Calculated properties

Calculations on C8H7ClO2Ru (space group P-1) with HSE06+D3(BJ) (remark: doubtful) yield a hole effective mass m$_{h}$* harmonically averaged over directions of 8.229 m_e.